Computed values

* CoSi2 on Si, type B, Ni first, doped to 2.5 × 10²⁰ cm⁻³: PBE work of separation per unit area 2.36 J/m2, E_F depth into the slab bands 0.00 eV, base-10 logarithm of the contact resistivity to p-type material -9.03 Ω cm²